The silver-silicon pair (Ag_{Zn}–Si_{Zn}) in zinc oxide (ZnO) (charge +2, spin 1/2, about C1 symmetry, nucleus: Ag with 3 O at 2.06 to 2.13 Å, part of the defect and with the most spin) was studied in DD-PBE0 on HSE06 geometries, where its ∫(ρ↑ − ρ↓) dV over the atom's Voronoi cell equals 0.413 electrons.
Within HSE, the aluminum-aluminum pair (Al_{Hf}–Al_{Hf}) in monoclinic hafnium oxide (M_tot = 1 μ_B at q = -1, M_tot = 0 μ_B at q = -2, metastable state at q = -2) (remark: one charge is never the lowest (negative U); one vibration describes it poorly; such values missed their lab check) is found to have an effective phonon frequency ħΩ for charge state -1 in the -1/-2 configuration coordinate diagram of 36 meV, a Huang–Rhys factor on the q = -2 potential energy surface, starting from the q = -1 structure of 40, an effective phonon frequency ħΩ for charge state -2 in the -1/-2 configuration coordinate diagram of 45 meV and a PL band width W(0 K) for electron capture by the -1 state of 0.51 eV.
a regular Si atom (as a self-trapping site) near the interface of nitrided SiO2 on Si(001) (1.3 Å into the amorphous SiO2 from interface 1, at a site bonded to 2 N + 2 O) was studied in HSE (remark: one site in one model), where its net spin polarization N↑ − N↓ in charge state 0 equals 0.00 Bohr magnetons.
One Ar atom in a-GeSe (at one cell's bottleneck, in a ring of 11 Ge and 5 Se atoms, centred 1.83 Å from the nearest atom of the undisturbed glass, closest contact Ar to Se 3.00 Å) was studied in r²SCAN on r²SCAN+rVV10 geometries (remark: not checked against measurements; a learned potential made the glass; the top is approximate, as no saddle converged), where its energy barrier for permeation from the gas phase to the highest saddle point on the most favourable path through the glass equals 1.70 eV and its E_TS − E_min for diffusion (TS: highest point of the easiest path through the glass, min: lowest-energy site) equals 1.29 eV.
Within r²SCAN, antimony substituting for gallium (Sb_{Ga}) in gallium phosphide (GaP) (total magnetization (μB): 0 for q = +2, 1 for q = +1) is found to have a ΔQ in the one-dimensional configuration coordinate diagram (+2/+1) of 1.66 amu^½ Å and a maximum atomic displacement between charge states +2 and +1 of 0.11 angstrom.
Within LAK on r²SCAN geometries, an O atom (bonded to 3 In and 1 Ga; 3.29 Å from the defect) at an O vacancy (charge 0; the missing O was bonded to 3 In; nearest metals In at 1.6 Å, In at 2.2 Å, In at 2.6 Å, In at 2.8 Å and Ga at 3.0 Å) in amorphous In-Ga mixed oxide with a molar In-to-Ga ratio of 3:1 (remark: such values missed their lab check; a learned potential made the glass) is found to have a nuclear quadrupole coupling constant C_Q of ¹⁷O of -1.51 MHz.
Within harmonic transition-state theory on rev-vdW-DF2, the reaction CoCl2* → CoCl* + Cl* on Al/Co-terminated CoAl(110) precovered with 6.6 H per nm² (0.91 nm² cell) (remark: this method missed its lab check on clean surfaces' barriers; the saddle is mainly another motion than the bond's breaking) is found to have a log10 k_fwd (s⁻¹) at 200 °C of 12.9, a log10 k_fwd (s⁻¹) at 300 °C of 12.8, a log10 k_fwd (s⁻¹) at 400 °C of 12.8, a log10 of the reverse rate constant in s⁻¹ at 300 °C, per site at unit coverages of 8.1 and a log₁₀ of the reaction probability per gas-surface collision at 300 °C, without blocking by the layer of 0.0.
Si–N bond cleavage in Si(NH2)2(OH)-N(SiH3)2 (a silicon nitride cluster model) by HF2⁻ with NH4⁺ in aqueous solution (with 3 extra waters treated explicitly, 1 mol L⁻¹ preassembled etchant, via an associative path other than the lowest path identified) was studied in PBE0-D3(BJ)/SMD//B3LYP-D4 (remark: this method missed its lab check; ωB97M-V's Si-N barriers are far below those from measured etch rates), where its Gibbs energy of activation at 25 °C taken as the largest increase from the reactants or any preceding minimum equals 86.0 kJ mol⁻¹.
Within r²SCAN with half a core hole, an O atom (neighbours Zn at 1.93 Å (which has 5 O), In at 2.13 Å (5 O), In at 2.23 Å (6 O), In at 2.61 Å (6 O)) in a-InGaZnO (In:Ga:Zn = 2:2:1) (no defects, quench #8, broadening = 1 eV, energy calibrated to expt. ZnO peak) (remark: such values missed their lab check; a learned potential made the glass) is found to have an E_onset (O K-edge, σ = 0.25 Mb) of 531.08 eV, a center of gravity of the O K-edge absorption from 528 to 548 eV of 538.54 eV, an energy position of peak 1 of 6 in the O K-edge X-ray absorption near-edge structure of 532.5 eV, an energy of the 2nd of 6 peaks in the O K-edge XANES of 534.4 eV, an O K-edge absorption peak energy (3rd of 6 peaks) of 537.8 eV and an O K-edge XAS peak position (4th of 6 peaks) of 539.2 eV.
Interstitial F in zinc-blende ZnS (F-43m) was studied in HSE (remark: a lower state may be missing; this method missed its lab check), where its most positive stable charge state equals 1 e and its lower limit of the stable charge states equals -1 e.
Within r²SCAN ΔSCF on r²SCAN+rVV10 geometries, a surface O atom (bonded to H and 2 Al, and to Al of the adsorbate; donating an H bond to O; 0.1 Å above the adsorbate-free surface's top heavy atom) beside the adsorbed product of the step O-AlEt2* + H2O2 → O-AlEt(OEt)* + H2O (earlier: AlEt3 monomer binds at O-H and loses Et as C2H6) on hydroxylated (0001) surface of α-Al2O3 with a bridging OH density of 15.3 nm⁻² (adsorption density 0.73 nm⁻²) (remark: its lab check passed, but had no case like this; the product may have lower forms) is found to have an O 1s BE (vs. E_vac of the adsorbate-free surface, one-point calibration to experiment) of 536.19 eV, an O 1s core-level shift with respect to the substrate line of 1.95 eV, an initial-state component of the O 1s binding energy shift with respect to the substrate line of 1.39 eV and a final-state (screening) contribution to the O 1s binding energy shift from the substrate line of 0.56 eV.
A C atom (bonded to 3 H and In; one of 3 alike) of intact adsorbed InMe3 on α-quartz SiO2(10-10) bearing 7.6 vicinal Si-OH per nm² (adsorption density 0.76 nm⁻²) was studied in PBEsol ΔSCF on r²SCAN+rVV10 geometries (remark: its lab check passed, but had no case like this), where its C 1s BE (vs. E_vac of the adsorbate-free surface, one-point calibration to experiment) equals 289.03 eV.